Computed values

According to r2SCAN+rVV10, the reaction Si-O + NH3 → Si-NH2 + H-O of one molecule with one Si-O bond in amorphous SiOₓ with x = 1.5 (modelled as Si44O66) (at one 1.63 Å bond picked for a low transition state, with the attacked Si bonded to 3 O and 1 Si, and the leaving O to 2 Si at an angle of 157° to the bond) (remark: the glass is a bond-switching model; the highest of 2 saddles; a higher saddle may lie on the way) has a calculated band gap Eg at Γ for the transition structure of 2.98 eV. At the PBE0-D3(BJ) on r2SCAN+rVV10 geometries level, the reaction Si-H + NH3 → Si-NH2 + H2 of one molecule with one Si-H bond in hydrogenated amorphous silicon, with 10% H (modelled as H12Si108) (at one 1.51 Å bond picked for a low product, with the attacked Si bonded to 1 H and 3 Si, and the leaving H to 1 Si) (remark: a learned potential made the glass) shows a calculated Eg(Γ) before the molecule arrives of 2.23 eV, a calculated Γ-point band gap of the supercell in the pre-reaction complex of 2.22 eV and a calculated zone-centre energy gap of the cell at the product geometry of 2.23 eV.